Simulation summary

formula; space group; case; theory; magnetic transition temperature from a fit to HSE06 energies of spin configurations [K]
Ni3Fe8TeO18; P3; transition: either; HSE06 fit to orders, Monte Carlo; 610